Simulation summary

- clean Ni(111) single-crystal surface, ordered monolayer of the thiol C12H10S (R-SH → RS* + ½ H2, R = biphenyl-4-yl), grafting density 3.85 molecules/nm², 2 per simulation cell: optB88-vdW on rev-vdW-DF2 geometries (remark: not checked against measurements; uncertain by about 0.2 μB) change in the ferromagnetic slab's spin moment on coating -0.5 μB per molecule
- loss of one H atom from adsorbed MoHF<sub>5</sub> to the Mo(110) surface, leaving MoF<sub>5</sub>* and H*: rev-vdW-DF2 (remark: this method missed its lab check; the saddle is mainly another motion than the bond's breaking) activation barrier from the adsorbed reactant 0.50 eV
- oxidative attack of aqueous H<sub>2</sub>O<sub>2</sub>, together with HCl, on the Ge–Si bond of the SiGe model cluster GeH(SiH<sub>3</sub>)(OH)-SiH<sub>3</sub>, stepwise oxidation by 1 molar preassociated etchant with 3 added explicit waters: PBE0-D3(BJ)/SMD//B3LYP-D4 (remark: this method missed its lab check) Gibbs energy of the product complex relative to the separated reactants (25 °C) -429.3 kJ/mol
- β-gallia (space group No. 12), Bi replacing Ga, uncharged, at the octahedral gallium position: PBEsol (partly with r²SCAN force constants) + T-matrix (remark: not checked against measurements) lowest resonant phonon-scattering frequency (sharp or broad, from the scattering phase shifts) 1.4 THz
- amorphous In-Ga-Zn oxide (In:Ga:Zn = 3:2:1), In atom (bonded to 6 O; 3.28 Å from the defect) at an O vacancy holding two H (charge +2; as one H on metal and a hydroxyl; the missing O was bonded to 2 In and 2 Ga; nearest metals Ga at 1.7 Å, In at 2.3 Å, In at 2.4 Å, Ga at 2.6 Å and In at 3.5 Å): r2SCAN (remark: such values missed their lab check, which had only other elements; a learned potential made the glass) quadrupole coupling C_Q of ¹¹⁵In 216 MHz, field-gradient asymmetry η 0.19
- amorphous indium-gallium oxide (1:5 In:Ga), O atom (bonded to 3 Ga at 1.81 to 1.98 Å), pristine structure from quench run 6: r²SCAN with semicore states (remark: such values missed their lab check; a learned potential made the glass) quadrupole coupling C_Q of ¹⁷O 4.75 MHz
- SH/H-terminated Ge(100)-(2×1) (one of each per dimer, all SH on the same side of the dimer row), band of the Ge-S stretch of SH bonded to Ge (2 modes per cell) at the reacting site before the step S-H* + MoO2Cl2 → S-MoO2Cl* + HCl, computational cell 1.3 nm² in area: rev-vdW-DF2 mean length of the stretching bonds 2.262 Å
- AlI<sub>3</sub> on γ-TiAl(110), Al-terminated, precovered with Cl (8.8 nm⁻²), slab area 1.37 × 10⁻¹⁴ cm² per cell: rev-vdW-DF2 (remark: the surface itself rearranges; the layer rearranges into a higher form than its reference, and a lower one may exist; the layer has a lower arrangement that the search missed; the search may have missed a lower arrangement of the layer; may include a further rebuilding of the surface; the layer is metastable) net Bader charge on the adsorbate 0.11 e, work function change on adsorption -0.07 eV, highest harmonic wavenumber of the adsorbate 398 cm-1
- non-crystalline In–Ga–Zn oxide with [In]:[Ga]:[Zn] = 2:1:3, O atom (neighbours Zn at 1.90 Å (which has 4 O), In at 2.08 Å (5 O), In at 2.15 Å (6 O), In at 2.28 Å (6 O)), pristine structure from quench run 3, 1 eV line broadening, absolute energy scale set by the measured peak of ZnO: LAK with a full core hole on r²SCAN geometries (remark: such values missed their lab check; a learned potential made the glass) peak energy of the O K-edge absorption (5th of 5 peaks) 546.0 eV
- the aqueous equilibrium [Ba(C4H4O6)(H2O)6] ⇌ [Ba(C4H4O6)(OH)(H2O)5]⁻ + H⁺, ligand, in any protonation state: L-tartrate: PBE0-D3(BJ)/SMD//B3LYP-D4 with 12 explicit outer waters (remark: the same calculation in ωB97M-V/SMD missed its lab check; the method's mean absolute error on like measurements is 2.2 log units) pKa at 25 °C 16.0
- interstitial O near the orthorhombic HfO<sub>2</sub>(100)/amorphous SiO<sub>2</sub> interface, depth of 1.2 Å in amorphous SiO<sub>2</sub> from interface 1, 2 O neighbor(s) in charge state +2, 1 Hf and 1 Si neighbor(s) in charge state -2: HSE06 (remark: one site in one model) net spin moment (charge state 0) 0.00 μB, length of the O atom's shortest bond, to O (charge state 0) 1.440 Å, intrinsic atomic orbital (IAO) charge of the O atom (charge state 0) -0.45 e
- hydroxylated anatase TiO2(001), with 4.7 terminal OH per nm², Ti atom (in C6H18N3O3Ti; bonded to 3 N, and to O of the surface) of the adsorbed product of the step O-Ti(NMe2)3* + O3 → O-Ti(NMe2)2(NMeCH2-OOOH)* (earlier: Ti(NMe2)4 binds at O-H and loses NMe2 as HNMe2), coverage 0.78 per nm²: HSE06 ΔSCF on r²SCAN+rVV10 geometries (remark: its lab check passed, but had no case like this; the real surface's full reconstruction is left out; the product may have lower forms; less sure for a transition metal in a compound) core-level Ti 2p3/2 binding-energy shift (relative to the substrate's own line) -2.40 eV
- β-trisilicon tetranitride, Si antisite on the N site next to Ti replacing Si, charge +2, spin 3/2, on the N site with 3 Si at a mean 1.74 Å, about Cs symmetry, nucleus: Ti with 5 N at 2.34 to 2.75 Å and 3 Si at 2.56 to 2.66 Å, part of the defect and with the most spin: DD-PBE0 on HSE06 geometries (remark: the ground state is unsure) net spin on the atom (in its Voronoi cell) 2.158 electrons
- the intermediate in the aqueous cleavage of the Si-N bond of Si(OH)2F-NHSiH3 (a cluster model of silicon nitride) by H2F3⁻, 3 further explicit waters, etchant at 1 mol/L, associative path; at this point: adduct: B3LYP-D4/C-PCM Si-N distance (bond to the leaving group) 1.966 Å
- interstitial H near the interface of HfO2 on Ge(001), 0.2 Å into the Ge from interface 1, the upper (001) face of Ge against HfO2, bonded to 1 O at charge +1, bonded to 1 O at charge -1: HISS (remark: one site in one model; one charge is only metastable; includes a wider rearrangement of the stack; the H stays a proton, with its electrons on the stack's own atoms; the same calculation in HSE06 missed its lab check) transition level above valence band of Ge (+1/-1) 1.44 eV
- adsorbate-free cubic-phase TaN(100) with structural distortion, surface Ta atom (bonded to 5 N, and to C of the adsorbate; 0.6 Å below the adsorbate-free surface's top heavy atom; one of 3 alike) beside intact adsorbed hexafluorobutadiene, adsorption density 0.65 nm⁻²: r²SCAN ΔSCF on r²SCAN+rVV10 geometries (remark: its lab check passed, but had no case like this; the thin slab distorts; the surface is metastable, as it has a lower form; the slab is probably too thin, so it may be 0.4 eV off; at best metastable, as a reacted form is lower) core-level Ta 4f7/2 binding-energy shift (relative to the substrate's own line) -0.28 eV, initial-state part of the Ta 4f7/2 shift (relative to the substrate's own line) -0.38 eV, final-state (screening) part of the Ta 4f7/2 shift (relative to the substrate's own line) 0.10 eV
- gallium monoarsenide, Os replacing Ga, total spin moment of 0 μB in the +1 charge state and 1 μB in the 0 charge state: HSE06 (remark: such energies were too low in their lab check) vertical emission energy if radiative (electron capture at charge +1) 0.44 eV, vertical photoionization energy (electron release from charge 0) 0.76 eV, vertical emission energy if radiative (hole capture at charge 0) 0.59 eV, vertical photoionization energy (hole release from charge +1) 0.91 eV
- Si(111)-2×2, clean, adatom-terminated, reaction SiCl4(g) → SiCl3* + Cl* (dissociative adsorption; SiCl3 goes to the Si rest atom and Cl to the Si adatom) at an adatom and the nearest rest atom (bare Si and bare Si), simulation box cross-sectional area: 1.54 nm2: RPBE//r²SCAN+rVV10 (remark: not checked against measurements) adsorption energy before reaction (negative if bound) 0.24 eV, reaction energy (from the separated reactants to the product) -1.38 eV
- nickel monoaluminide (space group No. 221), Cl-O complex (substitutional Cl and off-center substitutional O on two Ni sites), CsCl prototype, 108-site cell, d<sub>pair</sub> = 3.03 Å, d<sub>sites</sub> = 2.86 Å, no host atom neighboring both defects, O adjacent to 4 Al + 1 Ni: RPBE on rescaled r²SCAN geometries (remark: not checked against measurements; may include binding to the vacancy beside O; the interaction reaches far, so further shells and periodic images may matter) binding energy (positive if they attract) 0.571 eV
- oxygen vacancy (V_O) in the vicinity of the Al<sub>2</sub>O<sub>3</sub>/In<sub>0.5</sub>Ga<sub>0.5</sub>As(110) interface, 4.2 Å into the amorphous Al2O3 from interface 2, the lower (110) face of In0.5Ga0.5As against Al2O3, at a site bonded to 3 Al: HSE06 (remark: one site in one model; a metastable level; this method missed its lab check; includes rebonding) mass-weighted displacement ΔQ between the charge states (+1/0) 20.4 amu^½ Å
- stibnite antimony(III) sulfide, vanadium replacing Sb, substitutional on Wyckoff letter c (multiplicity 4), sulfur coordination number 5, mean neighbour distance 2.70 Å: DD-RSH-CAM (remark: less sure for a partly filled d or f shell; a charge may not be stable; this method missed its lab check) transition level above valence band (-1/-3) 1.59 eV, transition level below conduction band (-1/-3) 0.23 eV
- amorphous In-Ga oxide (In:Ga = 3:1), Ga atom (bonded to 4 O; 3.74 Å from the defect) at an O vacancy with one H 3.6 Å away (charge -1; as H on metal; the missing O was bonded to 3 In and 1 Ga; the metals nearest to the vacant site are Ga at 1.3 Å, In at 1.7 Å, In at 2.6 Å, In at 2.6 Å and In at 3.7 Å): r2SCAN (remark: not checked against measurements; a learned potential made the glass; metals trap two of the electrons, and in HSE06 such forms are almost never as stable as charge +1; without the cell's charged background, about 0.2 eV higher per unit of positive charge; with the core hole its sign may differ) initial-state Ga 1s binding-energy shift (relative to its element's mean in the defect-free film) 0.48 eV, initial-state Ga 1s binding-energy shift (relative to the same atom without the defect) 0.21 eV
- uncovered (0001) face of cobalt, surface Co atom (bonded to 9 Co, and to 2 Si of the adsorbate; 0.1 Å above the adsorbate-free surface's top heavy atom) beside intact adsorbed Si2H6, adsorption density 1.19 nm⁻²: PBEsol ΔSCF on r²SCAN+rVV10 geometries (remark: its lab check passed, but had no case like this; partly dissociated, with a bond stretched by over 18%; at best metastable, as a reacted form is lower; about the mean of a spin-split line) core-level Co 2p3/2 binding-energy shift (relative to the substrate's own line) 0.02 eV
- monoclinic (P21/c) Hf0.5Zr0.5O2 with Gd on 6.25% of the cation sites and compensating vacancies on 1.56% of the O sites, clamped to the polar phase's (001) plane at +2% biaxial strain, in its own lowest orientation, one quasi-random Hf15Zr15Gd2O63 cell: r²SCAN+rVV10 (remark: not checked against measurements) energy relative to the polar Pca21 film -56.6 meV per formula unit